The Mg–vacancy complex (Mg_{Ti}–V_{O}) in antiferrodistortive strontium titanate (charge 0, on the O site with 2 Ti at 1.96 Å and 4 Sr at 2.76 Å) was studied in r2SCAN, where its O Bader charge averaged over 3 atoms located 2.1 Å from the center of the defect equals -1.36 e, its q_Bader(O) for one atom 2.2 Å from the defect center equals -1.36 e, its q_Bader(O) for one atom 3.0 Å from the defect center equals -1.36 e, its Sr Bader charge averaged over 4 atoms located 3.0 Å from the center of the defect equals 1.62 e, its q_Bader(Ti) for one atom 3.1 Å from the defect center equals 2.19 e and its O Bader charge averaged over 3 atoms located 3.3 Å from the center of the defect equals -1.33 e.

Within r2SCAN on r2SCAN+rVV10 geometries, an O atom (bonded to N, and to Co of the surface) of intact adsorbed N2O on clean Co(0001) surface (coverage 1.19 per nm²) (remark: at best metastable, as a reacted form is lower) is found to have a ground-state Bader charge of O of -0.64 e, a final-state partial charge on O from Bader analysis, including the charge of the core hole of -0.47 e, a ground-state local spin moment of O of 0.12 μ_B, a spin moment on the oxygen atom in the core-hole final state of 0.02 μ_B and a screening electrons gained by the adsorbate with the core hole (Bader count, which overstates charge transfer) of 0.76.

Within r2SCAN on r2SCAN+rVV10 geometries, a surface O atom (bonded to 2 Al, and to Cu of the adsorbate; accepting an H bond from O; 0.1 Å below the adsorbate-free surface's top heavy atom) beside the adsorbed product of the step O-H* + [Cu(iPr-amd)]2 → O-Cu2(iPr-amd)* + HiPr-amd (iPr-amd = N,N'-diisopropylacetamidinato) on hydroxylated α-Al2O3(0001) surface with 15.3 bridging OH groups per nm² (coverage 0.73 per nm²) (remark: the product may have lower forms) is found to have a ground-state Bader charge of O of -1.46 e and a final-state partial charge on O from Bader analysis, including the charge of the core hole of -0.87 e.

The B–F complex (B_{Be}–F_{O}) in α-beryllium oxide (charge 0) was studied in r2SCAN, where its O Bader charge averaged over 2 atoms located 3.4 Å from the center of the defect equals -1.72 e, its O Bader charge averaged over 2 atoms located 3.7 Å from the center of the defect equals -1.72 e, its q_Bader(O) for one atom 3.9 Å from the defect center equals -1.74 e, its q_Bader(O) for one atom 4.5 Å from the defect center equals -1.72 e and its q_Bader(Be) for one atom 5.3 Å from the defect center equals 1.72 e.

Within r2SCAN on r2SCAN+rVV10 geometries, a surface O atom (bonded to 3 La, and to Al of the adsorbate; 0.7 Å below the adsorbate-free surface's top heavy atom) beside the adsorbed product of the step O-H* + AlMe2Cl → O-AlMeCl* + CH4 on hydroxylated hexagonal La2O3(0001) surface at a coverage of 10.0 OH nm⁻² (coverage 0.83 per nm²) (remark: one of several forms of this termination; the surface is metastable, as it has a lower form; the product may have lower forms; a little less sure, as it converged slowly) is found to have a final-state partial charge on O from Bader analysis, including the charge of the core hole of -0.90 e.

Within r2SCAN on r2SCAN+rVV10 geometries, a surface O atom (bonded to Si, and to Si of the adsorbate; 0.1 Å above the adsorbate-free surface's top heavy atom) beside the adsorbed product of the step O-SiH2(SiH3)* + O3 → O-SiH(SiH3)(OOOH)* (earlier: Si3H8 binds at O-H and loses SiH3 as SiH4) on α-cristobalite SiO2(101) surface with 4.9 single silanol groups per nm² (coverage 0.61 per nm²) (remark: the product may have lower forms) is found to have a ground-state Bader charge of O of -1.63 e and a final-state partial charge on O from Bader analysis, including the charge of the core hole of -0.92 e.

A surface O atom (bonded to H and Zr, and to Hf of the adsorbate; 0.2 Å above the adsorbate-free surface's top heavy atom) beside intact adsorbed Hf(NMe2)4 on hydroxylated monoclinic ZrO2(-111) surface (4.5 bridging OH/nm²) (coverage 0.75 per nm²) was studied in r2SCAN on r2SCAN+rVV10 geometries (remark: a bond of the surface opens), where its ground-state Bader charge of O equals -1.31 e and its final-state partial charge on O from Bader analysis, including the charge of the core hole equals -0.83 e.

Within r2SCAN, S on O's site next to Sc on Hf's site in monoclinic HfO2 [P21/c] (charge +3, on the O site with 3 Hf at 2.04 to 2.14 Å, atom: O with 1 S at 1.64 Å, 2 Hf at 2.15 to 2.32 Å and 1 Sc at 2.39 Å, 1.6 Å from the defect) is found to have a ground-state Bader charge of O of -1.26 e and a change in O Bader charge relative to the perfect crystal of 0.03 e.

The Sc–Sr complex (Sc_{Hf}–Sr_{Hf}) in HZO [Pc, #7] (polar orthorhombic phase, Hf and Zr in alternate (001) planes, charge -1, atom: O with 1 O at 1.49 Å, 1 Sc at 2.12 Å, 1 Zr at 2.16 Å and 1 Sr at 2.53 Å, 2.1 Å from the defect) was studied in r2SCAN, where its ground-state Bader charge of O equals -0.73 e and its change in O Bader charge relative to the perfect crystal equals 0.59 e.

The Cl–Zn complex (Cl_{O}–Zn_{Ga}) in β-gallium oxide [C2/m, #12] (charge 0, on the O site with 3 Ga at 1.84 to 1.94 Å and the Ga site with 4 O at 1.84 to 1.87 Å) was studied in r2SCAN, where its O Bader charge averaged over 3 atoms located 2.3 Å from the center of the defect equals -1.28 e, its Ga Bader charge averaged over 2 atoms located 3.1 Å from the center of the defect equals 1.96 e, its O Bader charge averaged over 2 atoms located 3.1 Å from the center of the defect equals -1.29 e, its O Bader charge averaged over 2 atoms located 3.3 Å from the center of the defect equals -1.29 e, its q_Bader(O) for one atom 3.8 Å from the defect center equals -1.30 e and its O Bader charge averaged over 5 atoms located 3.9 Å from the center of the defect equals -1.31 e.

A surface O atom (bonded to 2 H and In; donating an H bond to O; 0.5 Å above the adsorbate-free surface's top heavy atom) beside reacted acetylacetone (enol) (split into C5H7O2 (on In) and H (on O)) on hydroxylated bixbyite In2O3(111), with 3.4 bridging OH per nm² (coverage 0.56 per nm²) was studied in r2SCAN on r2SCAN+rVV10 geometries (remark: other products may be lower), where its ground-state Bader charge of O equals -1.30 e and its final-state partial charge on O from Bader analysis, including the charge of the core hole equals -0.90 e.

Within r2SCAN on r2SCAN+rVV10 geometries, a surface O atom (bonded to 3 Zn; 2.7 Å below the adsorbate-free surface's top heavy atom) beside intact adsorbed SiMe2(NMe2)2 on fluorinated wurtzite-phase ZnO(10-10) carrying 11.9 F/nm² (coverage 0.75 per nm²) (remark: the surface is metastable, as it has a lower form; a bond of the surface opens) is found to have a ground-state Bader charge of O of -1.25 e and a final-state partial charge on O from Bader analysis, including the charge of the core hole of -0.77 e.